DFT results

* WMnB (space group C2/m): r²SCAN W 5d projected DOS at the Fermi level (states/eV per W atom) 0.31, Mn 3d projected DOS at the Fermi level (states/eV per Mn atom) 0.49, B 2p projected DOS at the Fermi level (states/eV per B atom) 0.050
* Au2AgGe (space group P4/mmm): r²SCAN Au 5d projected DOS at the Fermi level (states/eV per Au atom) 0.087, Ag 4d projected DOS at the Fermi level (states/eV per Ag atom) 0.051, Ge 4s projected DOS at the Fermi level (states/eV per Ge atom) 0.066, Ge 4p projected DOS at the Fermi level (states/eV per Ge atom) 0.44
* La5AuGe3 (space group P-62m): r²SCAN La 5d projected DOS at the Fermi level (states/eV per La atom) 0.65, La 4f projected DOS at the Fermi level (states/eV per La atom) 0.058, Au 5d projected DOS at the Fermi level (states/eV per Au atom) 0.031, Ge 4s projected DOS at the Fermi level (states/eV per Ge atom) 0.011, Ge 4p projected DOS at the Fermi level (states/eV per Ge atom) 0.15
* Sr2Cu2Sn (space group C2/c): r²SCAN Sr 4d projected DOS at the Fermi level (states/eV per Sr atom) 0.23, Cu 3d projected DOS at the Fermi level (states/eV per Cu atom) 0.030, Sn 5s projected DOS at the Fermi level (states/eV per Sn atom) 0.010, Sn 5p projected DOS at the Fermi level (states/eV per Sn atom) 0.14
* Sr2Ir2In3 (space group C2/m): r²SCAN Sr 4d projected DOS at the Fermi level (states/eV per Sr atom) 0.27, Ir 5d projected DOS at the Fermi level (states/eV per Ir atom) 0.34, In 5s projected DOS at the Fermi level (states/eV per In atom) 0.040, In 5p projected DOS at the Fermi level (states/eV per In atom) 0.32
* Sr4Ag2Ga (space group R-3m): r²SCAN Sr 4d projected DOS at the Fermi level (states/eV per Sr atom) 0.55, Ag 4d projected DOS at the Fermi level (states/eV per Ag atom) 0.036, Ga 4s projected DOS at the Fermi level (states/eV per Ga atom) 0.020, Ga 4p projected DOS at the Fermi level (states/eV per Ga atom) 1.23
* FeCo4Ge (space group C2/m): r²SCAN Fe 3d projected DOS at the Fermi level (states/eV per Fe atom) 0.23, Co 3d projected DOS at the Fermi level (states/eV per Co atom) 0.88, Ge 4s projected DOS at the Fermi level (states/eV per Ge atom) 0.048, Ge 4p projected DOS at the Fermi level (states/eV per Ge atom) 0.21
* Rh6Al2B (space group Fm-3m): r²SCAN Rh 4d projected DOS at the Fermi level (states/eV per Rh atom) 0.69, Al 3p projected DOS at the Fermi level (states/eV per Al atom) 0.11, B 2p projected DOS at the Fermi level (states/eV per B atom) 0.19